diamond cubic silicon (Fd3̄m), C_Si–Zn_Si complex, charge -1, spin 1/2, about Cs symmetry, nucleus: Si with 3 Si at 2.34 to 2.36 Å and 1 Zn at 2.42 Å, 3.78 Å from the atom with the most spin by hybrid DFT (HSE06) (remark: rough, as it's sensitive to the k-mesh; the isotropic part lacks core polarization) -> weakest principal silicon-29 hyperfine coupling 9.24 MHz, ²⁹Si hyperfine parameter A2 (principal values ordered by magnitude) 11.1 MHz, largest-magnitude principal value of the ²⁹Si hyperfine tensor 11.5 MHz